Calculated properties

At the r2SCAN + transition-state theory with a kT/h prefactor level, an O vacancy near the interface of SiO2 on the polar faces of 4H-SiC (model 3) (1.9 Å into the amorphous SiO2 from interface 1, the Si face, (0001), of 4H-SiC against SiO2, total charge 0, reaction: Si-Si + H2 → Si-H + H-Si) (remark: one path at one site in one model; the reactants have a lower arrangement; not checked against measurements) shows a log10(k_f/s⁻¹) with zero-point energy correction at 125 °C of -9.4 and a log10(k_f/s⁻¹) with zero-point energy correction at 400 °C of -0.1. According to RPBE + transition-state theory with a kT/h prefactor, a Ge dangling bond back-bonded to three Si atoms near the SiO2/relaxed Si0.75Ge0.25(001) interface (0.5 Å into the Si0.75Ge0.25 from interface 2, total charge 0, reaction: Ge• + H2O → Ge-OH + H) (remark: one path at one site in one model; the released atom ends up bonded, not free; an end point may not be fully relaxed; not checked against measurements) has a log10(k_f/s⁻¹) with zero-point energy correction at 125 °C of -8.0 and a log10(k_f/s⁻¹) with zero-point energy correction at 400 °C of 0.8.